First-principles data

formula  space group  system  functional  remark  result  experiment
ReSe8Ta3  Imm2  As_Se (site 3 of 4), 6.25% As doping  r2SCAN+rVV10  -  lattice constant a 3.404 Å; lattice constant b 25.76 Å; lattice constant c 5.881 Å; mean distance from the doped site to its 3 nearest neighbours 2.559 Å; change in volume per atom -0.342 %  -
Pt3V  Pm-3m  Al_Pt, substitution level 1/24  DFT (r2SCAN)  -  lattice constant a 3.898 Å; mean distance from the doped site to its 12 nearest neighbours 2.739 Å; change in volume per atom -0.083 %  -
1T-S2Ta  -  -  r2SCAN+D3(BJ)  -  lattice constant a 3.362 Å; lattice constant c 5.921 Å  a = 3.365 Å (1T)
F6Na2Ru  P-31m  Cd_Na, substitution level 1/6  DFT (r2SCAN)  -  lattice constant a 5.439 Å; lattice constant c 4.608 Å; mean distance from the doped site to its 6 nearest neighbours 2.232 Å; change in volume per atom 0.352 %  -
CuAu-ordered AlCuSe2  -  Pb_Cu, substitution level 1/8  r2SCAN+D3(BJ)  -  lattice constant a 3.903 Å; lattice constant c 6.194 Å; mean distance from the doped site to its 8 nearest neighbours 3.162 Å; change in volume per atom 11.38 %  -
GeSi7  Pmn21  Sn_Ge, substitution level 1/4  DFT (r2SCAN)  -  lattice constant a 3.888 Å; lattice constant b 15.54 Å; lattice constant c 5.485 Å; mean distance from the doped site to its 4 nearest neighbours 2.536 Å; change in volume per atom 1.547 %  -
AlAs6In5  P31m  -  DFT (r2SCAN)  -  lattice constant a 7.371 Å; lattice constant c 6.996 Å  -
O4SiZr  I41/amd  Sb_Zr, substitution level 1/8  hybrid DFT (HSE06)  -  lattice constant a 6.625 Å; lattice constant c 5.982 Å; mean distance from the doped site to its 8 nearest neighbours 2.235 Å; change in volume per atom 0.498 %  -
HfTi5N4  P-1  O substituting for N (next to 1 Hf and 5 Ti), 1 in 12  DFT (r2SCAN)  -  lattice constant a 3.054 Å; lattice constant b 6.121 Å; lattice constant c 6.683 Å; mean distance from the doped site to its 6 nearest neighbours 2.136 Å; change in volume per atom -0.146 %  -
ScSbSe3  P21/m  -  HSE06+D3  -  lattice constant a 6.989 Å; lattice constant b 3.880 Å; lattice constant c 9.803 Å; density 5.043 g/cm³; mean distance to the nearest neighbour 2.669 Å; β of the conventional cell 89.80 °  -
Co12P7Y2  P-6  As_P (site 1 of 3), substitution level 1/14  DFT (r2SCAN)  doubtful: the cells may differ in a second way, such as a distortion that only some of them made, so their differences needn't come from the stated change  lattice constant a 8.968 Å; lattice constant c 3.582 Å; change in volume per atom 0.039 %  -
AgS4ScTi  Imma  Sb_Ti, substitution level 1/4  DFT (r2SCAN)  -  lattice constant a 7.413 Å; lattice constant b 7.547 Å; lattice constant c 10.57 Å; mean distance from the doped site to its 6 nearest neighbours 2.603 Å; change in volume per atom 2.284 %  -
Al2Ga5InN8  P-42m  Sn_Ga (site 1 of 2), substitution level 1/10  DFT (r2SCAN)  -  lattice constant a 4.575 Å; lattice constant c 9.114 Å; mean distance from the doped site to its 4 nearest neighbours 2.091 Å; change in volume per atom 2.850 %  -
delafossite CuGaO2  R-3m  Pd substituting for Cu, 14.3% Pd  DFT (r2SCAN)  -  lattice constant a 2.962 Å; lattice constant c 17.33 Å; mean distance from the doped site to its 2 nearest neighbours 2.012 Å; change in volume per atom 0.753 %  -
GaIn3O6  R-3  Sn_Ga (site 1 of 2), substitution level 1/4  DFT (PBEsol)  -  lattice constant a 9.001 Å; lattice constant c 10.75 Å; mean distance from the doped site to its 6 nearest neighbours 2.064 Å; change in volume per atom 2.704 %  -
Cu2Rb2Te4Ti  C222  Mn_Cu (site 2 of 2), substitution level 1/8  DFT (r2SCAN)  -  lattice constant a 6.148 Å; lattice constant b 14.83 Å; lattice constant c 6.176 Å; mean distance from the doped site to its 4 nearest neighbours 2.713 Å; change in volume per atom 0.985 %  -